Calculated properties

Crystal  Space group  Theory  Remark  Result
Pr3IrTe2  C2/m  r2SCAN  4f moments left out  magnetic moment 0.0 μB per atom
Rb2Mg7Te8  P-4m2  r2SCAN+rVV10, with faces that a learned potential relaxed and DFT didn't  -  formation energy of a 5 nm particle, from slabs that a learned potential relaxed and DFT didn't -0.949 eV per atom
GaGe2Si15Te2  P-3m1  r2SCAN+D4  -  magnetic moment 0.0 μB per atom
Sc4ZrN5  Cmmm  r2SCAN  -  shear modulus 176 GPa; Young's modulus 418 GPa